DFT results

[PET-OMat-S (machine-learned potential)] NbTiMoN3 (space group Amm2), -1.6% biaxial strain in the (001) plane: mean atomic volume = 10.1 Å3/atom